According to r2SCAN on HSE06 geometries, La on Zr's site next to La on Zr's site in HfZrO4 (Pc) (polar orthorhombic phase, Hf and Zr in alternate (001) planes, charge -1, spin 1/2, about C1 symmetry, nucleus: La with 8 O at 2.23 to 2.97 Å, part of the defect, 5.79 Å from the atom with the most spin) (remark: this charge is never the stable one) has a ∫(ρ↑ − ρ↓) dV over the atom's Voronoi cell of 0.000 electrons.
At the binary-encounter-Bethe (BEB) theory on G0W0 levels//ωB97X-D3(BJ) level, gaseous GaMe3(AsH3) (name: (arsine)trimethylgallium) (remark: this method missed its lab check) shows a total electron-impact ionization cross section at the peak of 18.9 Å².
At the r2SCAN molecular dynamics level, the recoil ejection of MgF from the surface of initially bare MgO(100), with O replaced by 2 F at 8.5 per nm² (kick along the outward normal to the group MgF as a whole with ligands that it shared with its neighbours, which has 3 Mg-F, 1 Mg-O and 1 F-Mg bonds to the surface and whose Mg is outermost, 1.41 nm² cell at 0 K, one trajectory after a recoil of 9.7 eV) shows a polar ejection angle θ of MgF2 at the moment of escape of 67 deg, a translational kinetic energy of MgF2 parallel to the surface at the moment of escape of 0.90 eV, a rovibrational kinetic energy of MgF2 as it clears the surface of 1.52 eV, a slab KE as the MgF2 fragment clears the surface of 1.02 eV and a largest slab-atom displacement at the moment the ejected MgF2 comes clear of 0.54 Å.
At the rev-vdW-DF2 level, Mo_3 adsorbed on Si(100)-(2×1) with every dimer terminated as OH–Si–Si–H and all OH ends on the same side of the row (lowest-energy motif found, surface reactions not excluded) (remark: the same calculation in r2SCAN+rVV10 missed its lab check; may include a change of the surface itself; an atom lies within the surface; includes the cost of raising sunken adatoms to the surface; it reacts with the surface, and a lower structure may well be missing) shows a binding energy per atom relative to isolated adatoms (positive = bound) of 0.39 eV.